First-principles data

[ωB97M(2) with measured sublimation enthalpies and rev-vdW-DF2's formation energy of the solid] reaction Sc(Me-amd)Cp2(g) + 1/2 Si2Cl6(g) → ScSi(s) + 2 CpH(g) + 2 C2H2(g) + N2(g) + 3 HCl(g), Me-amd: N,N'-dimethylacetamidinate (remark: the same calculation in ωB97M-V missed its lab check): reaction enthalpy ΔH at T = 298 K = 9.56 eV
[B3LYP-D4/C-PCM with no outer waters] [Cu(C6H5N3)2(H2O)4]²⁺ complex in water, octahedral, doublet, ligand bound by 2 ring N, protonated at ring N ×2; ligand, in any protonation state: benzotriazole: max. harmonic vib. freq. = 3849 cm^-1